| crystal | space group | case | theory | remark | orbital contribution to the transverse MR ratio (3-axis avg., B·λ = 100 T·nm) [%] | orbital contribution to the transverse MR ratio (3-axis avg., B·λ = 1000 T·nm) [%] | ordinary (orbital) longitudinal magnetoresistance averaged over three axes at a field–mean-free-path product of 100 T nm [%] | ordinary (orbital) longitudinal magnetoresistance averaged over three axes at a field–mean-free-path product of 1000 T nm [%] |
|---|---|---|---|---|---|---|---|---|
| zeta-Fe2N-type CV2 | - | geometry optimized at the r²SCAN level, axis convention a < c < b | HSE06 + Boltzmann transport with a constant mean free path | not checked against measurements | 2.2 | 74 | 1.4 | 34 |
| LaRh2Ge2 | I4/mmm | r2SCAN structure | r2SCAN + Boltzmann transport with a constant mean free path | not checked against measurements | 0.74 | 24 | 0.28 | 11 |
| H5La2 | I41/amd, #141 | r2SCAN-optimized geometry | HSE06 + Boltzmann transport with a constant mean free path | not checked against measurements | 0.99 | 32 | 0.23 | 6.2 |
| β-MoB | Cmcm | r2SCAN structure, axes c < a < b | r2SCAN + Boltzmann transport with a constant mean free path | not checked against measurements | 0.77 | 24 | 0.46 | 15 |
| B2Mo2Os | Pnnm, #58 | r2SCAN-optimized geometry with lattice parameters c < a < b | LAK + Boltzmann transport with a constant mean free path | not checked against measurements | 3.9 | 71 | 2.3 | 30 |
| Sc5Pt9Si7 | P-6 | r2SCAN structure | LAK + Boltzmann transport with a constant mean free path | not checked against measurements | 1.2 | 52 | 0.63 | 24 |
| TaBe12 | I4/mmm | r2SCAN structure | HSE06 + Boltzmann transport with a constant mean free path | not checked against measurements | 2.5 | 47 | 1.1 | 27 |
| ZrBe5 | P6/mmm | r2SCAN structure | r2SCAN + SOC + Boltzmann transport with a constant mean free path | not checked against measurements | 1.7 | 76 | 0.41 | 6.1 |
| Mo6S8Tl | R-3, #148 | r2SCAN-optimized geometry | LAK + Boltzmann transport with a constant mean free path | not checked against measurements | 2.6 | 58 | 1.6 | 34 |
| Li2Ni12P7 | P-6, #174 | r2SCAN-optimized geometry | LAK + Boltzmann transport with a constant mean free path | not checked against measurements | 2.2 | 66 | 1.1 | 23 |
| Ca5CdCu2 | I4/mcm, #140 | r2SCAN-optimized geometry | HSE06 + Boltzmann transport with a constant mean free path | not checked against measurements | 6.6 | 130 | 3.7 | 54 |
| Mg3Sn | P63/mmc | r2SCAN structure | r2SCAN + Boltzmann transport with a constant mean free path | not checked against measurements | 2.8 | 77 | 1.4 | 24 |